Computed values

Task: estimate the DD-PBE0 on HSE06 geometries result for the (Ni_{i} + Ga_{Si}) complex in Si (charge 0, spin 1/2, about Cs symmetry, nucleus: Si with 4 Si at 2.34 to 2.36 Å, 4.51 Å from the atom with the most spin, mean of 2 alike) (remark: the isotropic part lacks core polarization).
Answer: A_iso(²⁹Si) -12.0 MHz and ²⁹Si anisotropic HFCC A_aniso (A∥ = A_iso + 2A_aniso) -3.49 MHz

Q: What does r2SCAN on HSE06 geometries give for interstitial Ru in 4H-SiC [P63mc] (4H polytype, charge +1, spin 1/2, about Cs symmetry, nucleus: Si with 4 C at 1.88 Å, 3.76 Å from the atom with the most spin) (remark: the isotropic part lacks core polarization)?
A: The A_iso(²⁹Si) is -29.8 MHz and the ²⁹Si anisotropic HFCC A_aniso (A∥ = A_iso + 2A_aniso) is -2.18 MHz.

Task: estimate the DD-PBE0 on HSE06 geometries result for the point defect Ir_{Si} in β-Si3N4 [P63/m, hexagonal] (charge -2, spin 1/2, about C1 symmetry, nucleus: Si with 4 N at 1.63 to 1.77 Å, 3.04 Å from the atom with the most spin) (remark: the ground state is unsure; the isotropic part lacks core polarization).
Answer: A_iso(²⁹Si) -11.7 MHz and ²⁹Si anisotropic HFCC A_aniso (A∥ = A_iso + 2A_aniso) -1.01 MHz